First-principles data

Task: estimate the RPBE result for Th grain boundary diffusion along the Σ9 (114)[1-10] symmetric tilt boundary in fcc Ir (remark: the same calculation in r2SCAN missed its lab check).
Answer: activation energy including any defect formation (along [1-10]) 1.90 eV, activation energy including any defect formation (along [22-1]) 4.54 eV, activation energy in the easiest direction minus the bulk's -0.96 eV and activation energy in the easiest direction minus the bulk's, plus the segregation energy -4.20 eV

Q: What does rev-vdW-DF2 give for adsorbed Al(CH3)2Cl on IrAl(110) (mixed Al/Ir termination, 15.6 Ir/nm² preadsorbed) (cell cross-section 1.02 nm^2) (remark: a bond is so stretched that an adsorbate may be little more than its pieces; an adsorbed state may be short-lived; it may split as it lands)?
A: The net Bader charge on the adsorbate is 0.70 e, the work function change on adsorption is -0.59 eV and the highest harmonic wavenumber of the adsorbate is 3021 cm-1.

Task: estimate the DD-r²SCAN result for Al on Si's site next to Si on N's site in β-Si3N4 (space group P63/m) (on the N site with 3 Si neighbours at a mean 1.73 Å, net spin 1 μB at charge +1 and 0 μB at charge 0) (remark: one charge is never the lowest (negative U); the pair isn't bound at some charges; such values missed their lab check).
Answer: vertical emission energy if radiative (electron capture at charge +1) 3.50 eV, vertical photoionization energy (electron release from charge 0) 5.56 eV, vertical emission energy if radiative (hole capture at charge 0) 1.39 eV and vertical photoionization energy (hole release from charge +1) 3.45 eV

Task: estimate the r²SCAN on r²SCAN+rVV10 geometries result for the reaction Ta-N + CH3OH → Ta-OCH3 + H-N of one molecule with one Ta-N bond in amorphous-phase Ta3N5 (mean value for 3 representative bonds) (remark: the same calculation in r2SCAN+rVV10 missed its lab check on reaction energies; a learned potential made the glass; the search is unsure in glasses with a metal; many such bonds gave no path; at some sites the attacked bond doesn't fully break).
Answer: reaction energy (from the free gas and the empty glass, negative if favourable) 3.06 eV

Q: What does HISS give for an O vacancy near the interface of amorphous Al2O3 on bixbyite In2O3(001) (3.1 Å into the amorphous Al2O3 from interface 2, at a site bonded to 3 Al) (remark: one site in one model; one charge is only metastable; not converged with the cell's size; a lower structure may be missing; the same calculation in HSE06 missed its lab check)?
A: The transition level above valence band of bixbyite In2O3 (+2/+1) is 5.49 eV and the transition level above valence band of bixbyite In2O3 (+2/0) is 4.78 eV.

Q: What does ωB97M-V/SMD//B3LYP-D4 with no outer waters give for the aqueous conversion of [Ti(H2PO4)2(OH)3(H2O)]⁻ (octahedral, singlet, ligand bound by 2 phosphoryl O, protonated at phosphoryl O ×4) to [Ti(HPO4)(H2PO4)(OH)2(H2O)]⁻ (octahedral, singlet, ligand bound by 3 phosphoryl O, protonated at phosphoryl O ×3) (balanced by liquid water; ligand, in any protonation state: phosphate) (remark: not checked against measurements)?
A: The standard Gibbs energy change at 25 °C is -9.8 kJ/mol.

Q: What does PW6B95-D3(BJ)//ωB97X-D3(BJ) give for the reaction of MoO(CH3O)2Cl2 with CH3OH to form MoO(CH3O)3Cl and HCl in the gas phase (remark: the same calculation in ωB97M-V missed its lab check on transition metals' reaction enthalpies)?
A: The reaction enthalpy at 298 K is 20.1 kJ/mol.

Q: What does HSE06 hybrid DFT give for a substitutional Cd impurity at the Nb site (CdNb) in zeta-Nb2O5 (remark: the host's gap is unsure)?
A: The transition level above valence band (+3/+2) is 0.79 eV, the transition level below conduction band (+3/+2) is 3.29 eV, the transition level above valence band (+2/+1) is 1.22 eV, the transition level below conduction band (+2/+1) is 2.86 eV, the transition level above valence band (+1/-3) is 1.57 eV and the transition level below conduction band (+1/-3) is 2.51 eV.

Task: estimate the DD-r²SCAN result for a substitutional Be impurity at the Ga site next to a substitutional Mg impurity at the Ga site (BeGa–MgGa) in β-Ga2O3 (lowest-energy configuration for each charge state) (remark: the supercell may bias an open shell's anisotropy; not checked against measurements).
Answer: lowest principal value of the elastic dipole (positive if it expands the crystal) (charge -1, Fermi level at the valence band top) -8.1 eV, middle principal value of the elastic dipole (positive if it expands the crystal) (charge -1, Fermi level at the valence band top) -3.0 eV and highest principal value of the elastic dipole (positive if it expands the crystal) (charge -1, Fermi level at the valence band top) -0.6 eV

Q: What does r²SCAN+rVV10 give for HfO2:(Sr,Nb) in the polar Pca2₁ phase, on 3.12% and 6.25% of cation sites respectively (zero stress, single Hf29Nb2SrO64 SQS, homogeneous polarization switching via the tetragonal phase)?
A: The mean travel of the anions relative to the cations is 0.575 Å and the effective charge of an anion over its travel is -1.96 e.

Task: estimate the HSE06 band edges on the r²SCAN+rVV10 line-up result for a slab of hexagonal wurtzite Zn0.67Mg0.33O(0001) in contact on both sides with the B-terminated surface of short-circuited ZrB2(0001) electrodes (8 cation monolayers, alloy ordered with zigzag chains of the minor cation, misfit taken up by straining the AlB2-type ZrB2, atomically abrupt interfaces, no domain walls) (remark: this method missed its lab check; carriers spilled into the film in r2SCAN+rVV10, so barriers and fields reflect a pinned band edge, not the interface).
Answer: electron barrier (interface that the polarization points away from) -0.83 eV, electron barrier (interface that the polarization points toward) 1.50 eV, hole barrier (interface that the polarization points away from) 4.24 eV and hole barrier (interface that the polarization points toward) 1.92 eV

Task: estimate the r2SCAN meta-GGA result for an O atom (bonded to 3 In and 1 Zn; 3.99 Å from the defect) at interstitial H (charge +1; as a hydroxyl; nearest metals Zn at 2.4 Å, In at 2.6 Å, In at 2.7 Å, In at 2.7 Å and Zn at 3.0 Å) in amorphous In-Zn mixed oxide with a molar In-to-Zn ratio of 2:1 (remark: not checked against measurements; a learned potential made the glass; includes a lasting rearrangement of the glass; without the cell's charged background, about 0.2 eV higher per unit of positive charge; with the core hole its sign may differ).
Answer: initial-state O 1s binding-energy shift (relative to its element's mean in the defect-free film) 0.60 eV and initial-state O 1s binding-energy shift (relative to the same atom without the defect) 0.12 eV

Q: What does r²SCAN with HSE06 band edges give for Fe in an interstitial position (Fe_i) in ferroelectric LiNbO3 (space group R3c) (remark: a lower state may be missing; less sure for a partly filled d or f shell; a charge may not be stable; the host's gap is unsure; the guest may have taken a host atom's site)?
A: The transition level above valence band (+1/-2) is 4.73 eV and the transition level below conduction band (+1/-2) is 0.30 eV.

Q: What does r²SCAN ΔSCF on HSE06 geometries give for an N atom (bonded to 1 Al at 1.93 Å, 1 Si at 1.97 Å and 3 Ga at 1.97 to 2.31 Å; bonded to the added Si; 3.6 Å into the Al0.25Ga0.75N from the interface at the metal face (0001) of Al0.25Ga0.75N) at a Ga dangling bond (backed by three N) with Si in place of the Ga (charge +2; 1.6 Å into the Al0.25Ga0.75N from the interface at the metal face (0001) of Al0.25Ga0.75N) in a stack of SiO2/Al0.25Ga0.75N stack with interfaces on the polar Al0.25Ga0.75N faces (remark: atoms' shifts narrowly missed their lab check; one small model of the interface)?
A: The core-level N 1s binding-energy shift (relative to the same atom without the defect) is 1.52 eV.

Q: What does LAK on r²SCAN geometries give for an O atom (bonded to 1 In and 2 Ga; to 3 Ga without the defect; 3.94 Å from the defect) at an O vacancy holding one H (charge -1; as H on metal; the missing O was bonded to 1 In and 2 Ga; nearest metals Ga at 1.7 Å, In at 2.0 Å, Ga at 3.0 Å, Ga at 3.5 Å and Ga at 3.5 Å) in amorphous In-Ga mixed oxide with a molar In-to-Ga ratio of 1:1 (remark: such values missed their lab check; a learned potential made the glass; it may ionize in a larger cell; metals trap two of the electrons, and in HSE06 such forms are almost never as stable as charge +1; includes a lasting rearrangement of the glass)?
A: The quadrupole coupling C_Q of ¹⁷O is 3.62 MHz.

Q: What does LAK on r²SCAN geometries give for a Zn atom (bonded to 4 O at 1.92 to 2.13 Å) in amorphous Ga-Zn mixed oxide with a molar Ga-to-Zn ratio of 1:1 (quenched sample no. 6, free of defects) (remark: such values missed their lab check; a learned potential made the glass)?
A: The quadrupole coupling C_Q of ⁶⁷Zn is 32.3 MHz.

Q: What does PBEsol + non-self-consistent spin-orbit coupling on rescaled r²SCAN geometries give for a free-standing 1.1 nm thick (100) film of cubic intermetallic AuAl2 (space group Fm-3m) (conduction along [011] at 300 K, 7 layers of atoms, each face ending in aluminum) (remark: not checked against measurements)?
A: The ballistic conductance per width (Fermi level shifted by -0.2 eV) is 8.81 G₀/nm, the ballistic conductance per width (Fermi level shifted by -0.1 eV) is 9.47 G₀/nm, the ballistic conductance per width (Fermi level shifted by +0.1 eV) is 9.34 G₀/nm and the ballistic conductance per width (Fermi level shifted by +0.2 eV) is 8.94 G₀/nm.

Task: estimate the transition-state theory on r²SCAN+rVV10 result for the reaction In-O + NH3 → In-NH2 + H-O of one molecule with one In-O bond in amorphous-phase InGaZnO4 (one 2.13 Å bond taken as typical, In (attacked, 5 O neighbours) and O (leaving, 1 Ga, 2 Zn and 1 In neighbours at 110°, 114° and 116° to the bond)) (remark: not checked against measurements; a learned potential made the glass; other bonds change too; may be several orders of magnitude too high; the search is unsure in glasses with a metal; rough, as the saddle's unstable mode wasn't resolved; no tunnelling or back reaction).
Answer: log10 of the rate per bond in s⁻¹ (in equilibrium with the gas at 1 bar, 25 °C) -28.9

Task: estimate the harmonic transition-state theory on optB88-vdW//rev-vdW-DF2 result for the reaction Ru(acac)2(CO)2* → Ru(CH3C(O)CHC(CH2)O)(acac)(CO)2* + H* on Ru(0001) precovered with 5.0 CH3 per nm² (1.59 nm² cell, acac: acetylacetonate) (remark: the same calculation in rev-vdW-DF2 missed its lab check on clean surfaces' barriers; any barrier to entering the layer is left out; may be too fast, as any rise to the separated fragments isn't counted).
Answer: log10 of the reaction probability per collision from the gas (300 °C, if the layer doesn't block it) 0.0

Task: estimate the r2SCAN meta-GGA result for a free-standing 0.71 nm thick (111) film of cubic Au (space group Fm-3m) (3 atomic planes, ordered array of 6.8 F adatoms per nm² on the upper surface, at 300 K, current flow in the [10-1] direction) (remark: not checked against measurements).
Answer: ballistic conductance per width (Fermi level shifted by -0.2 eV) 5.32 G₀/nm, ballistic conductance per width (Fermi level shifted by -0.1 eV) 5.45 G₀/nm, ballistic conductance per width (Fermi level shifted by +0.1 eV) 5.61 G₀/nm and ballistic conductance per width (Fermi level shifted by +0.2 eV) 5.68 G₀/nm

Q: What does LDA on r²SCAN+rVV10 geometries give for a shorted capacitor of tetragonal (P42/nmc) Hf0.5Zr0.5O2 (100) between O-ended RuO2(100) electrodes (8 cation planes thick, ordered alloy, clamped to the polar phase's lattice, pseudocubic indices, fourfold axis in the plane along the polar phase's long axis, rutile RuO2 strained to fit the film, abrupt single-domain model) (remark: not checked against measurements; an electrode reconstructed; an energy is sensitive to spin; the reference film became distorted at an interface)?
A: The energy relative to the same capacitor with a polar film is -9 meV per formula unit and the part of the energy relative to the polar capacitor that comes from the two interfaces and the field is -0.64 J/m².

Q: What does HSE06 hybrid DFT give for substitutional Cu on an Ga site near the amorphous Al2O3/amorphous InGa3Zn2O8 interface (layer: amorphous InGa3Zn2O8, distance from interface 1: 0.4 Å, bonded atoms: 4 O) (remark: one site in one model; its depth differs with its charge)?
A: The net spin moment (charge state +3) is 1 μB, the length of the Cu atom's shortest bond, to O (charge state +3) is 1.804 Å, the intrinsic atomic orbital (IAO) charge of the Cu atom (charge state +3) is 1.38 e and the largest Hirshfeld spin of one atom, on O (charge state +3) is 0.53 μB.

Q: What does HSE06 hybrid DFT give for N on O's site next to Sc on Zr's site in monoclinic ZrO2 (space group P21/c) (charge -1, spin 1/2, on the O site with 4 Zr at a mean 2.21 Å, about C1 symmetry, nucleus: O with 3 Zr at 2.13 to 2.25 Å and 1 Sc at 2.20 Å, 2.75 Å from the atom with the most spin) (remark: this charge is never the stable one)?
A: The principal ¹⁷O hyperfine value (smallest in size) is -4.63 MHz, the principal ¹⁷O hyperfine value (middle in size) is -4.75 MHz, the principal ¹⁷O hyperfine value (largest in size) is -19.7 MHz and the core-polarization part of the isotropic ¹⁷O hyperfine coupling is 3.90 MHz.

Task: estimate the ωB97X-D3(BJ) result for the WO(OH)3Cl + H2O → WO(OH)4 + HCl protolysis transition state in the gas phase (via the spin-singlet route).
Answer: W-Cl distance (breaking bond) 3.07 Å, W-Cl Mayer bond order (breaking bond) 0.26, H-O distance (breaking bond) 1.42 Å, H-O Mayer bond order (breaking bond) 0.24, W-O distance (forming bond) 2.05 Å and W-O Mayer bond order (forming bond) 0.73

Task: estimate the LAK with a full core hole on r²SCAN geometries result for an O atom (of a hydroxyl; neighbours Ga at 1.93 Å (which has 5 O), In at 2.25 Å (6 O); H at 0.971 Å; 0.97 Å from the defect) at interstitial H (charge +1; as a hydroxyl; nearest metals Ga at 2.3 Å, Ga at 2.6 Å, In at 2.7 Å, Zn at 3.2 Å and In at 3.2 Å) in amorphous InGaZnO_x (In/Ga/Zn molar ratio 4/1/1) (spectrum broadened by 1 eV, photon energies calibrated using the experimental ZnO peak) (remark: such values missed their lab check; a learned potential made the glass).
Answer: onset of the O K-edge absorption (where the cross-section reaches 0.25 Mb) 533.76 eV, centroid of the O K-edge absorption (over 528 to 548 eV) 539.53 eV, peak energy of the O K-edge absorption (1st of 2 peaks) 535.5 eV and peak energy of the O K-edge absorption (2nd of 2 peaks) 540.1 eV

Q: What does LAK with a full core hole on r²SCAN geometries give for an O atom (neighbours Ga at 1.90 Å (which has 4 O), Zn at 2.00 Å (4 O), Zn at 2.03 Å (4 O), Zn at 2.12 Å (4 O)) in amorphous Ga-Zn mixed oxide with a molar Ga-to-Zn ratio of 1:5 (no defects, quench #5, broadening = 1 eV, energy calibrated to expt. ZnO peak) (remark: such values missed their lab check; a learned potential made the glass)?
A: The onset of the O K-edge absorption (where the cross-section reaches 0.25 Mb) is 532.52 eV, the centroid of the O K-edge absorption (over 528 to 548 eV) is 538.58 eV, the peak energy of the O K-edge absorption (1st of 2 peaks) is 534.2 eV and the peak energy of the O K-edge absorption (2nd of 2 peaks) is 544.8 eV.

Task: estimate the DD-r²SCAN result for a substitutional F impurity at the O site next to an In vacancy (FO–VIn) in bixbyite In2O3 (space group Ia-3) (In sublattice position coordinated by 6 O atoms, mean separation 2.19 Å, total spin magnetization 1 μB (charge state +1), 0 μB (charge state 0)) (remark: one charge is never the lowest (negative U)).
Answer: mass-weighted displacement ΔQ between the charge states (+1/0) 3.41 amu^½ Å and largest displacement of an atom between the charge states (+1/0) 0.13 Å

Task: estimate the RPBE//r²SCAN+rVV10 result for the reaction H(surface) + 1/2 Cl2(g) → Cl(surface) + 1/2 H2(g) on 4H-SiC(0001) with each top Si singly capped by H, 6.1 H per nm² of which are replaced by Cl (0.98 nm^2 surface supercell) (remark: r2SCAN+rVV10 missed its lab check on metals; on the hexagonally stacked one of this polytype's two terraces).
Answer: mean reaction energy (from zero up to this coverage) -1.36 eV

Q: What does r2SCAN meta-GGA give for an O atom (bonded to 3 In; 3.69 Å from the defect) at interstitial H (charge -1; as a hydroxyl; nearest metals Zn at 2.6 Å, In at 2.7 Å, Ga at 2.8 Å, In at 2.9 Å and In at 2.9 Å) in amorphous InGaZnO_x (In/Ga/Zn molar ratio 5/1/6) (remark: not checked against measurements; a learned potential made the glass; it may ionize in a larger cell; metals trap two of the electrons, and in HSE06 such forms are almost never as stable as charge +1; without the cell's charged background, about 0.2 eV higher per unit of positive charge; with the core hole its sign may differ)?
A: The initial-state O 1s binding-energy shift (relative to its element's mean in the defect-free film) is -0.07 eV and the initial-state O 1s binding-energy shift (relative to the same atom without the defect) is 0.04 eV.

Q: What does PBE0-D3(BJ)/SMD//B3LYP-D4 give for the conversion of S(O)2(OH)(OOH) and Si2H6 to H2SO4 and SiH2(OH)(SiH3) in an aqueous medium (undissociated solutes at 1 mol L⁻¹ in pure water, no explicit solvent molecules) (remark: checked against only a few measurements)?
A: The Gibbs energy of reaction at 25 °C is -421.3 kJ/mol.

Q: What does rev-vdW-DF2 give for the surface reaction SiH3SiH* → SiH3* + SiH* on tetragonal MoSi2(110) (Mo/Si termination) (remark: this method missed its lab check)?
A: The activation barrier from the adsorbed reactant is 0.60 eV.

Q: What does r²SCAN+rVV10 give for Sc/1T-HfS2 monolayer with one upper-face S monovacancy (one Sc atom, no substrate) (adatom binding site reached from the lower side) (remark: this method missed its lab check)?
A: The height above the sheet's mid-plane is -2.37 Å.